Compound & Symmetry & Functional & Density of electronic states g(E) within roughly 0.4 eV on either side of the Fermi level [states/eV per atom] \\
\hline
IrTe2 & Pa-3 & DFT (PBE) & 0.664 \\
Au2CuSn3 & P-3m1 & DFT (PBEsol) & 0.336 \\